Q: What does r2SCAN+rVV10 give for the reaction O-Si(OEt)3* + H2O2 → O-Si(OEt)2(OOH)* + EtOH (co-reactant's ligand exchange; following O-H* + Si(OEt)4 → O-Si(OEt)3* + EtOH; the grafted Si is bonded to one O of the surface) on α-cristobalite SiO2(101) with a single-silanol surface concentration of 4.9 × 10¹⁴ cm⁻² (1.63 nm² cell)?
A: The Δμz per cell (z outward, surface after the step minus surface before, any gaseous product removed) is 0.03 e Å.